Computed values

formula	space group	case	theory	frequency at the top of the magnon spectrum at 300 K [THz]	frequency at the top of the magnon spectrum at 0 K [THz]	Néel temperature by the dynamics' Monte Carlo [K]	experimental value
perovskite KNiF3	Pm-3m	kelvin: 300	UppASD	9.8	14.6	340	Néel temperature 246 K (perovskite, single crystal)